## TeSe (C2), C2 order with 33% unlike pairs
DFT (PBE) results
remark: doubtful: it includes the strain energy of another functional's geometry
energy measured from that of the C2 ordering with an unlike-pair fraction of 100%: 31.45 meV/atom

## Na<sub>2</sub>BiSbO<sub>4</sub> (P1)
RPBE+D3 results
remark: doubtful: it includes the strain energy of another functional's geometry
energy measured from that of the C2 ordering with an unlike-pair fraction of 100%: 6.291 meV/atom

## ZrGeSi<sub>2</sub>O<sub>8</sub> (C2), C2 ordered phase, 50% dissimilar pairs
DFT (PBEsol) results
energy measured from that of the C2 ordering with an unlike-pair fraction of 100%: -1.293 meV/atom

## YScSi<sub>2</sub>O<sub>7</sub> (C2/m), C2 ordered phase, 67% dissimilar pairs
DFT (PBE) results
remark: doubtful: it includes the strain energy of another functional's geometry
energy measured from that of the C2 ordering with an unlike-pair fraction of 100%: 0.870 meV/atom

## LuScSi<sub>2</sub>O<sub>7</sub> (C2/c), C2 ordered phase, 33% dissimilar pairs
HSE06 hybrid DFT results
remark: doubtful: it includes the strain energy of another functional's geometry
energy measured from that of the C2 ordering with an unlike-pair fraction of 100%: 10.35 meV/atom

## SeS (C2), C2 order with 33% unlike pairs
PBEsol+D3 results
energy measured from that of the C2 ordering with an unlike-pair fraction of 100%: -22.82 meV/atom

## MgZnAs<sub>2</sub>O<sub>7</sub> (C2), C2 ordered phase, 33% dissimilar pairs
PBEsol+D3 results
remark: doubtful: it includes the strain energy of another functional's geometry
energy measured from that of the C2 ordering with an unlike-pair fraction of 100%: -3.641 meV/atom